Calculated properties

Crystal  Space group  Method  Result  observed
FeCuBi2O6  R3  r2SCAN+U  energy above the ground-state hull 40 meV atom⁻¹; density ρ 8.70 g cm⁻³; formation enthalpy with spin-orbit coupling -1.177 eV per atom  -
MoAlZnO4  Cmcm  r2SCAN+U  c-axis electron effective mass 0.35 m₀; electron effective mass along b 0.41 m₀; electron effective mass along a 0.44 m₀  -
barium tetragermanate (BaGe4O9)  P321  r²SCAN  elastic shear modulus 49.1 GPa; Young's modulus of elasticity 126 GPa; Poisson's ratio 0.29; density ρ 5.10 g cm⁻³; K 98.8 GPa; universal anisotropic index 0.08  BaGe4O9 (hexagonal): density = 5.09 g/cm³
C8H10CdCl2N4  Pc  r2SCAN+rVV10  density-of-states mass of conduction electrons 4.2 m₀; effective density of states for electrons at T = 300 K 2.2e+20 cm⁻³; energy offset of the second conduction band from the first 0.00 eV; valence-band hole effective mass 4.7 m₀; hole density-of-states effective mass 6.7 m₀; effective valence band density of states (300 K) 4.3e+20 cm⁻³  -
Pt2CoSc3  Cmmm  r²SCAN  compression modulus 134 GPa  -
Mn3SbO8  P6_3mc  r2SCAN+U  computed full band gap of the gapped spin channel 3.59 eV  -
TlCsCO3  C2/m  r2SCAN shifted to the HSE06 gap  direct absorption edge (α = 1 μm⁻¹) 4.19 eV; computed excess of the optical onset over the energy gap 0.04 eV; direct absorption edge (α = 10 μm⁻¹) 4.96 eV; 589 nm absorption coefficient due to k-conserving transitions 0.00 per μm; theoretical maximum power conversion efficiency of a 0.5 μm thick solar cell from direct absorption 0.0 %  -
Ba2CaBi2  P-3m1  r2SCAN+rVV10  B/G 3.08; vl 2.62 km/s; shear wave velocity 1.25 km/s; Debye velocity 1.41 km/s; θ_Debye 120 K; minimum lattice contribution to the thermal conductivity 0.23 W/m·K  -